With r²SCAN, we obtain for V₁₅Nb₁₆InO₈₀ [Cm, no. 8] a formation energy from the elements of -2.6 eV per atom.
Calculations on CaLaAl3O7 [P21] with r²SCAN yield a formation energy from the elements of -3.5 eV per atom.